DFT results

According to r2SCAN meta-GGA, HfTi2C2 (P3m1) (remark: doubtful: it includes the strain energy of another functional's geometry) has a formation energy from the elements of -0.8 eV per atom.